Computed values

* SiH3F (space group P21/c): PET-OMat-S+D3(BJ) (machine-learned potential) volume per atom 13 Å3/atom
* GaAlTe2 (space group Cm), +1.5% equibiaxial strain in (001): r2SCAN+D3(BJ) volume per atom 32 Å3/atom
* Ga5InP2Sb4 (space group P3m1), under 3 GPa: PBEsol volume per atom 25 Å3/atom
* Co3PtNi2 (space group P2/m): PET-OMat-S (machine-learned potential) volume per atom 12 Å3/atom
* SiGe8C7 (space group P3m1): GFN1-xTB (tight binding) volume per atom 15 Å3/atom
* NaBrF2 (space group R-3m): HSE06 volume per atom 18 Å3/atom
* SnTi2Ba2O8 (space group C2/m): r2SCAN volume per atom 15 Å3/atom
* MoBa3Se6 (space group C2/m): PET-MAD-S 1.6 (machine-learned potential) (remark: doubtful: it relaxed to a cell whose proportions differ from the given one's by over 8%) volume per atom 32 Å3/atom
* SnCd2S3 (space group C2/m), ordered C2/m structure: r2SCAN volume per atom 22 Å3/atom
* AuTa (space group Cmme): r2SCAN volume per atom 18 Å3/atom
* CuMoNbTi (space group Pmmm), +0.5% equibiaxial strain in (001): r2SCAN volume per atom 16 Å3/atom
* chalcopyrite CuBSe2 (space group I-42d), +0.5% biaxial strain in the (100) plane: HSE06 volume per atom 17 Å3/atom